Computed values

At the GGA-PBEsol level, wurtzite-derived beryllium silicon nitride (+1.6% biaxial (001) strain at constant perpendicular cell length) shows a strain energy Es of 7.770 meV per atom and a ⟨σ∥⟩ (tension positive) of 9.001 GPa. At the r²SCAN level, In2CuAgTe4 in I-42m, no. 121 (biaxially strained by +1% in the (001) plane) shows a strain energy Es of 0.986 meV per atom and a ⟨σ∥⟩ (tension positive) of 0.487 GPa.